| Crystal | Space group | System | Functional | Remark | Result |
|---|---|---|---|---|---|
| Ca8Mg8SiO4(AsO4)7F8 | C2 | - | r2SCANh | - | volume 12.0 Å³ per atom |
| Ca2BeN2 | I4/mmm | - | an estimate of the branch point (r2SCAN) | - | height of the branch point above the valence-band top 0.85 eV |
| TbSnGe | Cmcm, No. 63 | (111)-oriented surface | r2SCAN meta-GGA | - | work function 3.88 eV |
| Hf2Nb2C3 | R-3m, No. 166 | (10-14)-oriented surface | r2SCAN meta-GGA | - | work function 3.32 eV |
| NiCuGa4 | I4/mcm, No. 140 | - | r2SCAN meta-GGA | - | theoretical band gap 0.00 eV |
| MgMo3S4 | P-1, No. 2 | - | r2SCAN+rVV10 | - | volume 17.5 Å³ per atom |
| Ag8InAl7S16 | I-4, No. 82 | - | r2SCAN meta-GGA | - | density 4.04 g/cm³; energy above competing phases 2 meV/atom; cohesive energy 3.92 eV/atom |
| Na3GdI2Br4 | C2, No. 5 | - | HSE06 hybrid DFT | - | theoretical band gap 4.35 eV |
| Er2C2Se | C2/c, No. 15 | - | r2SCAN meta-GGA | - | density 8.29 g/cm³; energy above competing phases 49 meV/atom; states at Fermi level 0.25 per eV per atom |
| Hg2Cd2ZnTe5 | I-4m2, No. 119 | F in an interstitial position | r2SCAN+rVV10 | may include the filling of a band | binding energy of one added F atom 2.24 eV |
| ThW2Si2C | P4/mmm, No. 123 | - | r2SCAN meta-GGA | - | density 11.55 g/cm³; energy above competing phases -24 meV/atom; cohesive energy 6.91 eV/atom; states at Fermi level 0.40 per eV per atom |
| CdZn3Te4 | P-43m | (110) surface | DD-RSH-CAM, as a correction to r2SCAN+rVV10 | - | ionisation energy by DD-RSH-CAM 5.86 eV; electron affinity by DD-RSH-CAM 3.36 eV |